Calculated properties

r2SCAN gives KCaTa2O6 in Pmn21 a formation energy from the elements of -3.02 eV/atom. r2SCANh gives TaTiYO₆ in P2/m, #10 a formation energy from the elements of -3.48 eV/atom. r2SCAN gives SrZnGaSi5As2 in P3m1 a formation energy from the elements of -0.28 eV/atom. r2SCAN+U gives Sr2WO5 in P212121 a formation energy from the elements of -2.93 eV/atom. r2SCAN gives Sc2O3 in C2/m (no spin) a formation energy from the elements of -3.78 eV/atom. When Sc2O3 (cubic, Ia-3) is measured, the formation enthalpy is -1908 kJ/mol, or -3.955 eV/atom (298 K). r2SCAN gives RuAl2 in I4/mmm a formation energy from the elements of -0.75 eV/atom. HSE06+D3 gives MoWSe₂S₂ in P-6m2, #187 a formation energy from the elements of -0.82 eV/atom. r2SCAN predicts that Nb₃P in I-4, #82 has a formation energy from the elements of -0.70 eV/atom. r2SCAN+rVV10 gives Th₆Rb₁₂Se₁₉ in Cm, #8 a formation energy from the elements of -1.74 eV/atom. r2SCAN predicts that Sn₃InLaSe₅ in R3m, #160 has a formation energy from the elements of -0.86 eV/atom. r2SCAN predicts that RbNiN2 in P4/mmm has a formation energy from the elements of -0.13 eV/atom. HSE06 predicts that Lu₂O₃ in C2/c, #15 has a formation energy from the elements of -3.62 eV/atom. Measurements on Lu2O3 (C-type, Ia-3) find a formation enthalpy of -1878 kJ/mol.